DFT results

Compound & Symmetry & System & Functional & Average volume per atom [Å³/atom] \\
\hline
La$_2$Y$_2$In$_2$O (lanthanum yttrium indium oxide) & #139 & - & r2SCAN meta-GGA & 27.5 \\
CdHg$_4$Se$_5$ (cadmium mercury selenide) & #82 & biaxially strained by -1.5% in the (001) plane & Stillinger-Weber (force field) & 27.7 \\